Simulation summary

[r2SCAN+rVV10] 180° domain wall on (110) in polar orthorhombic (Pca21) Hf0.5Zr0.5O2, with the tetragonal pattern reversed and the polar layers in register, cations ordered in planes that alternate along a: mean bond length of Hf (inside a domain) = 2.144 Å, mean bond length of Zr (inside a domain) = 2.159 Å, mean bond length of Zr (at the wall) = 2.164 Å, mean bond length of Hf (at the wall) = 2.141 Å, mean bond length of Zr (at the moving wall's transition state) = 2.165 Å, mean bond length of Hf (at the moving wall's transition state) = 2.137 Å
[r2SCAN+rVV10] (101) boundary between two Pca21 HfO2 domains whose polarizations differ by 90° and meet head to tail, a twin that exchanges a and c, by the operation (c,b,a): mean bond length of Hf (inside a domain) = 2.143 Å, mean bond length of Hf (at the wall) = 2.154 Å, mean bond length of Hf (at the moving wall's transition state) = 2.176 Å